* Cr3Ni2N (No. 213): r2SCAN average Bader volume of Cr 9.8 Å^3, average Bader volume of Ni 13.0 Å^3, average Bader volume of N 9.1 Å^3
* Zr2Fe2Al (No. 65): r2SCAN average Bader volume of Zr 15.6 Å^3, average Bader volume of Fe 17.4 Å^3, average Bader volume of Al 19.6 Å^3
* Rb3VO2S2 (No. 42): r²SCAN+rVV10 average Bader volume of Rb 27.9 Å^3, average Bader volume of V 8.8 Å^3, average Bader volume of O 20.3 Å^3, average Bader volume of S 36.7 Å^3
* LaGe3 (No. 194): r2SCAN average Bader volume of La 22.4 Å^3, average Bader volume of Ge 21.9 Å^3
* Sr3Cu2 (No. 148): r2SCAN average Bader volume of Sr 28.8 Å^3, average Bader volume of Cu 40.2 Å^3
* KTlAs2O7 (No. 1): r2SCAN average Bader volume of K 20.8 Å^3, average Bader volume of Tl 15.3 Å^3, average Bader volume of As 8.0 Å^3, average Bader volume of O 16.6 Å^3
* Pd2ZnAl (No. 225): r2SCAN average Bader volume of Pd 19.1 Å^3, average Bader volume of Zn 11.1 Å^3, average Bader volume of Al 6.8 Å^3
* C7H4N2O2S2 (No. 14): r²SCAN+rVV10 average Bader volume of C 9.7 Å^3, average Bader volume of H 5.1 Å^3, average Bader volume of O 16.9 Å^3, average Bader volume of N 10.3 Å^3, average Bader volume of S 26.8 Å^3
* NpIrSn (No. 38): r2SCAN average Bader volume of Np 20.5 Å^3, average Bader volume of Ir 24.1 Å^3, average Bader volume of Sn 20.2 Å^3
* pyrite-type PtBi2 (Pa-3): r²SCAN+rVV10 average Bader volume of Pt 24.0 Å^3, average Bader volume of Bi 26.1 Å^3
* TiRhSn (No. 8): r2SCAN average Bader volume of Ti 11.2 Å^3, average Bader volume of Rh 22.3 Å^3, average Bader volume of Sn 22.0 Å^3
* Sr3US7 (No. 44): r²SCAN+rVV10 average Bader volume of Sr 18.6 Å^3, average Bader volume of U 18.6 Å^3, average Bader volume of S 28.4 Å^3
* FeCoSi2 (No. 8): r2SCAN average Bader volume of Fe 10.9 Å^3, average Bader volume of Co 11.1 Å^3, average Bader volume of Si 10.2 Å^3
* Ce5NiPb3 (P63/mcm): r2SCAN average Bader volume of Ce 25.0 Å^3, average Bader volume of Ni 23.2 Å^3, average Bader volume of Pb 41.9 Å^3
* LiAcW2O8 (No. 2): r2SCAN average Bader volume of Li 3.6 Å^3, average Bader volume of Ac 21.2 Å^3, average Bader volume of W 9.2 Å^3, average Bader volume of O 15.6 Å^3
* BaNiMo2O8 (No. 148): r²SCAN+U average Bader volume of Ba 24.5 Å^3, average Bader volume of Ni 8.6 Å^3, average Bader volume of Mo 10.6 Å^3, average Bader volume of O 14.5 Å^3